First-principles data

| Crystal | System | Functional | Remark | Result |
|---|---|---|---|---|
| In,Ta-codoped polar orthorhombic HfO₂ (Pca2₁) with 3.12% In and 3.12% Ta on the cation sites | relaxed lattice parameters and positions (zero stress), one Hf₃₀InTaO₆₄ SQS, no configurational averaging | r2SCAN+rVV10 | - | cell volume normalized per cation site 33.10 Å3; average anion off-centering along the polar direction, relative to the fluorite sites 0.285 Å |
| (2×2)-O/Ru(0001) (0.25 ML, hcp hollow) | O atom (in ClMoO2; bonded to Mo, and to Ru of the surface; one of 2 alike) of reacted MoO2Cl2 (split into ClMoO2 (on O and Ru) and Cl (on Ru)), θ = 0.99 nm⁻² | RPBE ΔSCF on r2SCAN+rVV10 geometries | its lab check passed, but had no case like this; other products may be lower | O 1s core-level binding energy (CLBE, Fermi-level reference, aligned to one measured peak) 529.98 eV |